Simulation summary

Calculations on Ca2MnO3(PO4) [Cm] with r²SCAN+U yield a conduction-band effective mass of 3.60 m_0.